DFT results

vdW-DF-C09 run on tetragonal Zn2IrTa (I-4m2) (remark: doubtful: it includes the strain energy of another functional's geometry) finished: formation energy = -0.3 eV per atom
DFT (LDA) run on orthorhombic AlGaIn2As4 (Amm2) (remark: doubtful: it includes the strain energy of another functional's geometry) finished: formation energy = -0.3 eV per atom
DFT-PBEsol run on monoclinic Ga4Au3AgZr2Mg4 (Pm) finished: formation energy = -0.5 eV per atom
DFT (r2SCAN) run on tetragonal AlGaAgNaO4 (I-4) finished: formation energy = -2.1 eV per atom
DFT-PBEsol run on tetragonal Cu4Ac4O4Se3S (I4mm) finished: formation energy = -2.1 eV per atom
r2SCAN+D3(BJ)-ATM run on Nb5IrRh4 (P4/mmm) (remark: doubtful: it includes the strain energy of another functional's geometry) finished: formation energy = -0.5 eV per atom
DFT (r2SCAN) run on tetragonal NiMnN2 (I-42d) finished: formation energy = -0.1 eV per atom
SOGGA run on Pt2Ge (Pnma) (remark: doubtful: it includes the strain energy of another functional's geometry) finished: formation energy = -0.4 eV per atom
DFT-PBEsol run on vacancy-ordered double perovskite cesium hafnium bromide finished: formation energy = -1.8 eV per atom [experiment: formation enthalpy -1793 kJ/mol (298 K)]
DFT (LDA) run on orthorhombic CdAg2GeSe2Te2 (Fmm2) (remark: doubtful: it includes the strain energy of another functional's geometry) finished: formation energy = -0.1 eV per atom
DFT-PBEsol run on Ga8N3P3Sb2 (Cm) finished: formation energy = -0.1 eV per atom
PET-MAD-S 1.6 (machine-learned potential) run on orthorhombic GaAl3Sb2As2 (Cmm2) finished: formation energy = -0.4 eV per atom